First-principles data

γ-Ge3N4 (space group Fd-3m), Sb substituting for Ge (4-fold site), 1 in 12
functional: DFT-PBE
unit-cell edge length a: 8.424 Å
mean distance between the dopant and its 4 nearest neighbours: 2.078 Å
lattice volume change on a per-atom basis: 4.113 %

antifluorite K2Se
functional: DFT (r2SCAN)
calculated band gap: 2.8 eV

Mg3Sb2As2P2 (space group Cmm2)
functional: DFT (r2SCAN)
density of electronic states g(E) within roughly 0.4 eV on either side of the Fermi level: 0.240 states/eV per atom

La2ThIr3Cd3 (space group Amm2)
functional: DFT-PBEsol
formation energy from the elements: -0.5 eV per atom

BiInSe2Te (space group R3m)
functional: optB86b-vdW
calculated band gap: 0.4 eV

ThCd2(11-20) surface (space group P6/mmm), 15.1 Å thick
functional: r²SCAN+SOC
remark: doubtful: it includes the strain energy of another functional's geometry
surface formation energy: 1.1 J m⁻²

Zr3TiO8 (space group I-42m), neutral O interstitial, 24-atom cell
functional: HSEsol
calculated largest energy gap near the Fermi level: 4.689 eV
calculated energy separation between the highest filled and lowest empty states: 4.689 eV

NaAsF6(0 0 1) surface (space group Fm-3m), 8.1 Å thick
functional: DFT (LDA)
remark: doubtful: it includes the strain energy of another functional's geometry
surface formation energy: 0.1 J m⁻²